r²SCAN+D3(BJ)-ATM run on Li2In2STe3 (C2), Bi incorporated on the Te sublattice (site 1 of 2), site fraction 1/12 finished: total magnetic moment per cell = 1 Bohr magnetons, maximum local spin moment = 0.390 Bohr magnetons
PBEsol run on In5GaP5As (Pmm2), neutral P vacancy (site 4 of 5), 24-atom cell (remark: doubtful: the moment doesn't fit the electron count, so bands are partly filled on this k-mesh) finished: total magnetic moment per cell = 0.527 Bohr magnetons, maximum local spin moment = 0.062 Bohr magnetons
HSE06 run on Rb4BeP2 (R-3m) finished: mean atomic volume = 36 Å³/atom
r2SCAN run on CaRhGa3 (I4mm), neutral Ga-on-Rh antisite defect, pure-element reservoirs, 25-atom supercell finished: formation energy = 0.7 eV
HSE12 run on CaLaNi4In2 (Pmm2), neutral La-on-In antisite defect (site 1 of 2), 32 atoms/cell finished: D(E) averaged from about 0.4 eV below to about 0.4 eV above EF = 0.442 states/eV per atom
r2SCAN run on Ir8Co (I4/mmm), neutral vacant Ir site (next to 2 Co and 10 Ir), 27 atoms/cell finished: average nearest-neighbor outward relaxation at the defect site = -0.021 angstrom, largest host-atom relaxation distance = 0.055 angstrom
PBEsol run on BaCuSn3(100) surface (I4mm), 9.8 Å thick finished: workfunction = 3.7 eV
mBEEF run on Cd3Hg2S2Te3(11-20) surface (R3m), 6.6 Å thick finished: calculated electronic band gap = 1.4 eV
HSE06 run on Sn2GeSiO8 (P2/m) finished: calculated largest spacing between adjacent energy levels near the Fermi level = 3.355 eV, calculated E_LUMO − E_HOMO = 3.355 eV
r2SCAN run on SrPd6Sb4 (P-6m2) finished: cell length a = 7.688 angstrom, c-axis length = 4.279 angstrom
HSE06 run on Na2MgSnSe4 (I-4), (100) surface, 10.3 Å film finished: conduction band minimum below the vacuum level = 3.8 eV
HSE06 run on Sr3Pt4Al4 (I-42m), Zn substituting for Al, 1 in 12 finished: D(E) averaged from about 0.4 eV below to about 0.4 eV above EF = 0.360 states/eV per atom
r2SCAN run on ZrAuGa2 (P4/mmm), neutral Zr-on-Au antisite defect, 32 atoms/cell finished: average nearest-neighbor outward relaxation at the defect site = 0.051 angstrom, largest host-atom relaxation distance = 0.551 angstrom
HSE06 run on SrSeO4 (Cmcm), (001) surface, 11.3 Å film finished: calculated electronic band gap = 5.9 eV
r2SCAN run on BaHOCl(010) surface (Pnma), 9.5 Å thick finished: surface energy per unit area = 0.3 J/m²
HISS+SOC run on Nb3V2Tl (Cmmm) finished: D(E) averaged from about 0.4 eV below to about 0.4 eV above EF = 0.488 states/eV per atom, mixing enthalpy with respect to Cmmm V5Tl and Cmmm Nb5Tl = -1.831 meV per atom
HISS run on Cu3AlTe4 (I-42m), neutral Cu vacancy (site 1 of 2), 32-atom cell finished: D(E) averaged from about 0.4 eV below to about 0.4 eV above EF = 0.519 states/eV per atom
r²SCAN+D3(BJ)-ATM run on Sc4ZnS2 (P21/m) finished: D(E) averaged from about 0.4 eV below to about 0.4 eV above EF = 0.612 states/eV per atom
HSE06 run on Pt2Cu (P3m1), Pd incorporated on the Pt sublattice (site 1 of 4), site fraction 1/24 finished: D(E) averaged from about 0.4 eV below to about 0.4 eV above EF = 0.509 states/eV per atom
PBEsol run on SrScPt2Ga2 (P-3m1) (remark: without LO-TO splitting) finished: highest-frequency Γ mode without LO–TO splitting = 236 cm⁻¹
PET-OMat-S (machine-learned potential) run on Ta3Nb4Rh (P4/mmm), (110) surface, 9.2 Å film finished: surface energy per unit area = 2.1 J/m²
TM run on TaCrB4(11-20) surface (P6/mmm), 9.2 Å thick finished: D(E) averaged from about 0.2 eV below to about 0.2 eV above EF = 0.455 states/eV per atom, spin polarization near the Fermi level = 23.03 %, maximum local spin moment = 1.409 Bohr magnetons
PBEsol run on MoNi4 (C2/m) finished: compression modulus = 226 GPa
HSE06 run on Na3H2I, thin film exposing the (100) face, thickness t ≈ 9 Å (ordered-cell indices), Ag substitution at the outermost Na sites finished: calculated electronic band gap = 3.0 eV